DFT results

Calculations on Li₇NbN₄ (lithium niobium nitride) (P4₂/nmc) with r2SCAN yield an energy above hull (E_hull) of 19 meV atom⁻¹, a cohesive energy of the solid of 3.93 eV/atom and a mass density of 2.77 g/cm³.

Calculations on LiAgO (lithium silver oxide) (I4/mmm) with HSE06 yield a calculated Eg (direct) of 3.03 eV and a calculated energy gap including spin-orbit interaction of 2.39 eV.